Simulation summary

Al3InAs4 (aluminum indium arsenide) (#215), -0.5% uniaxial strain parallel to [110] | DFT (PBE) | energy relative to the unstrained cell 0.190 meV/atom | uniaxial stress, positive in tension -0.479 GPa
WSeTe, sheet, +1% uniaxial strain along a shortest lattice vector | DFT (PBEsol) | energy relative to the unstrained cell 1.091 meV/atom | uniaxial stress, positive in tension 1.051 N/m
Hf4SO7 (#1), -2% uniaxial strain parallel to [010] | DFT-LDA | energy relative to the unstrained cell 2.685 meV/atom | uniaxial stress, positive in tension -3.504 GPa
Y2Sc3N5 (yttrium scandium nitride) (#12), +1% biaxial strain parallel to (100) | DFT (r2SCAN) | energy relative to the unstrained cell 3.186 meV/atom | mean in-plane stress, positive in tension 4.151 GPa
CaPtCdSn (Amm2), +1.5% biaxial strain in the (010) plane | MACE-MPA-0 (machine-learned potential) | energy relative to the unstrained cell 2.209 meV/atom | mean in-plane stress, positive in tension 1.001 GPa
WMo3S8 (tungsten molybdenum sulfide) (#187), -1% biaxial strain parallel to (0001) | PET-OMat-S+D3(BJ) (machine-learned potential) | energy relative to the unstrained cell 2.992 meV/atom | mean in-plane stress, positive in tension -2.792 GPa
InGaAl2P4 (indium gallium aluminum phosphide) (#8), (001) in-plane biaxial strain of -4.5%, no out-of-plane cell relaxation | GFN1-xTB (tight binding) | energy relative to the unstrained cell 52.45 meV/atom | mean in-plane stress, positive in tension -9.062 GPa
InAlSb2 (indium aluminum antimonide) (#115), -0.75% biaxial strain parallel to (001) | DFT (PBE) | energy relative to the unstrained cell 0.794 meV/atom | mean in-plane stress, positive in tension -0.510 GPa
WMo3S7Se (#156), -1.5% uniaxial strain parallel to [1-100] | GFN1-xTB (tight binding) (remark: doubtful: it relaxed to a cell whose proportions differ from the given one's by over 8%) | energy relative to the unstrained cell 1.948 meV/atom | uniaxial stress, positive in tension -2.370 GPa
K4SnS4 (potassium tin sulfide) (#215), +1.5% biaxial strain parallel to (001) | PBEsol+D3(BJ) | energy relative to the unstrained cell 1.636 meV/atom | mean in-plane stress, positive in tension 0.722 GPa
CaCu5-type YCu5 (#191), -1.5% biaxial strain parallel to (0001) | DFT (r2SCAN) | energy relative to the unstrained cell 4.872 meV/atom | mean in-plane stress, positive in tension -3.047 GPa
Fe-Pt-Ni compound Fe4PtNi5 (#10), -3% biaxial strain parallel to (100) | EAM (force field) | energy relative to the unstrained cell 21.39 meV/atom | mean in-plane stress, positive in tension -10.33 GPa
spinel magnesium gallium oxide (#227), -3% biaxial strain parallel to (001) | DFT (PBEsol) | energy relative to the unstrained cell 13.29 meV/atom | mean in-plane stress, positive in tension -6.838 GPa
orthorhombic sodium metatantalate (#62), -1% uniaxial strain parallel to [001] | PET-OMat-S (machine-learned potential) | energy relative to the unstrained cell 0.733 meV/atom | uniaxial stress, positive in tension -1.976 GPa
Ba2BiTaO6 (R-3), -1% uniaxial strain along [0001] | PET-OMat-S (machine-learned potential) | energy relative to the unstrained cell 0.663 meV/atom | uniaxial stress, positive in tension -1.306 GPa
HfZrTi2Nb2N6 (P3m1), +1.2% biaxial strain in the (0001) plane | MACE-MPA-0 (machine-learned potential) | energy relative to the unstrained cell 3.410 meV/atom | mean in-plane stress, positive in tension 4.213 GPa
Ni-Ag-In compound NiAg3In8 (#5), +1% uniaxial strain parallel to [001] | DFT (PBEsol) | energy relative to the unstrained cell 0.277 meV/atom | uniaxial stress, positive in tension 0.595 GPa
YLuO3 (yttrium lutetium oxide) (#155), +2% biaxial strain parallel to (11-20) | SevenNet-0 (machine-learned potential) | energy relative to the unstrained cell 7.320 meV/atom | mean in-plane stress, positive in tension 4.027 GPa
GeSiO4 (#113), +1% uniaxial strain parallel to [001] | rigid-ion Morse (force field) | energy relative to the unstrained cell 1.177 meV/atom | uniaxial stress, positive in tension 4.263 GPa
Ga2AlN3 (P3m1), +4.5% biaxial strain in the (0001) plane, other dimensions held | DFT (PBEsol) | energy relative to the unstrained cell 61.52 meV/atom | mean in-plane stress, positive in tension 18.04 GPa
Sb2Se2Te (#166), +1% biaxial strain parallel to (0001) | PBE+D3(BJ) | energy relative to the unstrained cell 1.364 meV/atom | mean in-plane stress, positive in tension 0.799 GPa
Cu2InAlO4 (copper indium aluminum oxide) (#12), +1% biaxial strain parallel to (001) | RPBE | energy relative to the unstrained cell 1.968 meV/atom | mean in-plane stress, positive in tension 2.469 GPa
Ga2PAs (#156), -2% biaxial strain parallel to (10-10) | GFN1-xTB (tight binding) | energy relative to the unstrained cell 7.664 meV/atom | mean in-plane stress, positive in tension -2.712 GPa
rhombohedral germanium(II) telluride, -1% biaxial strain parallel to (0001) | DFT (PBE) | energy relative to the unstrained cell 1.561 meV/atom | mean in-plane stress, positive in tension -0.882 GPa